First-principles data

formula, space group, system, theory, paramagnet's gap by DMFT [eV], mass enhancement by DMFT, "electronic heat capacity coefficient γ by DMFT, per formula unit [mJ/(mol K²)]", paramagnet's largest lasting local moment along one axis by DMFT [μB], largest instantaneous local moment along one axis by DMFT [μB]
YCr4P2, P42/mnm, "double counting: fixed, kelvin: 600", "PBEsol+DMFT at 600 K with a fixed double counting, paramagnetic", 0.0, 2.8, 74.1, 1.4, 2.55